At the ωB97X-D3(BJ) level, gaseous SiH2(NEtMe)⁻ (singlet, anion of: (ethylmethylamido)dihydridosilicon) shows a zero-point vibrational energy of 3.388 eV.
According to ωB97X-D3(BJ), gaseous RhCl(NH2)⁻ (triplet, anion of: amidochlororhodium) has a zero-point vibrational energy of 0.654 eV, a harmonic wavenumber of the lowest-frequency vibration of 91 cm-1 and a highest harmonic frequency ω_max of 3630 cm-1.
At the ωB97X-D3(BJ) level, gaseous CrO2Cl2⁻ (doublet, anion of: dichlorodioxochromium) shows a zero-point vibrational energy of 0.252 eV, a harmonic wavenumber of the lowest-frequency vibration of 126 cm-1 and a highest harmonic frequency ω_max of 1074 cm-1.
At the ωB97X-D3(BJ) level, gaseous CH2⁺ (doublet, cation of: methylene) shows a zero-point vibrational energy of 0.446 eV.